We ran DFT-r2SCAN on Cu substituting for Zr in m-ZrO2 (remark: this charge state isn't settled) and found that its Q_Bader(Cu), q = +3 is 1.33 e.
We ran r2SCAN+rVV10 on a top Cu atom (originally bonded to 3 Cl) carrying 1 en (en = ethylenediamine) on CuCl(110) (1.60 nm² cell) (remark: the whole slab distorted, so it may not be the real surface) and found that its Bader charge of the Cu atom is 0.63 e, its total ligand charge by Bader partitioning is 0.26 e, its outward shift of the Cu atom is 0.51 Å, its shortest surface bond of the Cu atom is 2.26 Å and its number of surface atoms still bonded to the Cu atom is 1.
We ran r2SCAN+rVV10 on Cu substituting for Pb in galena (PbS) and found that its Q_Bader(Cu), q = -1 is 0.47 e.